Calculated properties

TiNbN₂ [P4/mmm], uniaxially strained by +2% along [100]; MACE-MPA-0 (machine-learned potential); energy relative to the unstrained cell 2.807 meV/atom; uniaxial stress, positive in tension 4.353 GPa
CuPt-ordered InGaSb₂ [R3m], +0.75% isotropic strain within the (0001) plane; PET-OMat-S (machine-learned potential); energy relative to the unstrained cell 0.989 meV/atom; mean in-plane stress, positive in tension 0.625 GPa
Hf3VO8 [C2/m], +2% uniaxial strain along [010]; CHGNet 0.3.0 (machine-learned potential); energy relative to the unstrained cell 3.695 meV/atom; uniaxial stress, positive in tension 4.893 GPa
Sn₃SiGe₄ [P3m1], -3.6% isotropic strain within the (112̄0) plane; GFN1-xTB (tight binding); energy relative to the unstrained cell 19.34 meV/atom; mean in-plane stress, positive in tension -3.074 GPa